RbS₈Sb₅ (Cm) by r2SCAN+rVV10 -> density ρ 4.21 g/cm3, decomposition energy (negative if stable) 56 meV per atom, E_coh 3.25 eV/atom